ordered CuGa₀.₅Al₀.₅O₂ (space group P3̄m1, trigonal) was studied in SCAN, where its effective mass of electrons equals 0.56 m₀.
A 2D sheet of MoSTe was studied in DFT (PBEsol) (remark: doubtful), where its effective mass of electrons equals 0.74 m₀.